{"formula": "W", "sg": "Im3̄m", "case": "ordered alloy formed by replacing 1 out of every 16 W atoms with Au, neutral W₁₅Au supercell, space group Pm-3m, uniaxial tension along [100], transverse stresses relaxed", "xc": "DFT (r2SCAN)", "length of the most stretched W–W bond at 12.5% tensile strain [Å]": 3.697, "length of the most stretched W–W bond at 15% tensile strain [Å]": 3.784, "length of the most stretched W–W bond at 16.3% tensile strain [Å]": 3.826, "length of the most stretched W–W bond at 17.5% tensile strain [Å]": 3.859, "length of the most stretched W–W bond at 18.1% tensile strain [Å]": 3.859, "length of the most stretched W–W bond at 18.8% tensile strain [Å]": 3.855}